DFT results

An aluminum-for-zinc substitution in B2 YZn (1/16 substitution) was studied in DFT-PBEsol, where its D(E) averaged from about 0.4 eV below to about 0.4 eV above EF equals 0.890 states/eV per atom.
Within DFT-HSE06, SrCa2YPd (No. 10) is found to have a D(E) averaged from about 0.4 eV below to about 0.4 eV above EF of 0.731 states/eV per atom.
Zn substituting for Ge in beta-MoGe2 (I4/mmm) (1 in 18) was studied in DFT-r2SCAN (remark: doubtful: the average over energy may be far from the value at the Fermi level itself, and can even change the other way), where its D(E) averaged from about 0.4 eV below to about 0.4 eV above EF equals 0.296 states/eV per atom.
Within DFT-r2SCAN, a rhodium-for-titanium substitution (3-fold site) in epsilon-titanium(II) oxide (1/18 substitution) is found to have a D(E) averaged from about 0.4 eV below to about 0.4 eV above EF of 0.245 states/eV per atom.